{"compound": "H-covered Si(100)-p(2×1) with all dimers doubly occupied (one H per dimer Si)", "system": "N atom (in C6H19AlN3; bonded to H, 2 C and Al) of reacted Al(NMe2)3 (turned into C6H19AlN3 (with H from the slab, on Si)), coverage = 0.85/nm2", "method": "PBEsol ΔSCF on r²SCAN+rVV10 geometries", "remark": "its lab check passed, but had no case like this; other products may be lower", "N 1s BE (vs. E_vac of the adsorbate-free surface, one-point calibration to experiment) [eV]": 405.54}